First-principles data

orthorhombic Mo$_3$WO$_8$F$_8$ (Imm2, #44)
functional: rev-vdW-DF2
E$_{mix}$ (ref. WO$_2$F$_2$ and MoO$_2$F$_2$, both Cmcm): 3.370 meV atom⁻¹